{"compound": "loss of one H atom from adsorbed H2O to the Mo(321) surface, leaving OH* and H*, at a bromine precoverage of 7.2 atoms per nm²", "system": "slab area 1.11 × 10⁻¹⁴ cm² per cell", "method": "optB88-vdW//rev-vdW-DF2", "remark": "the same calculation in rev-vdW-DF2 missed its lab check on clean surfaces' barriers; any barrier to entering the layer is left out", "E_TS relative to the gas-phase reactant [eV]": -0.15}
{"compound": "scission of surface-bound CH3OH into surface-bound CH3 and OH on Ir(111) predosed with Cl to 7.8 atoms/nm²", "system": "slab area 1.03 × 10⁻¹⁴ cm² per cell", "method": "r²SCAN+rVV10//rev-vdW-DF2", "remark": "the same calculation in rev-vdW-DF2 missed its lab check on clean surfaces' barriers; the search may have missed a lower arrangement of the layer; a lower path, on which other bonds change too, may exist", "E_TS relative to the gas-phase reactant [eV]": 2.07, "TS energy shift, covered minus clean surface, gas-referenced [eV]": 0.65}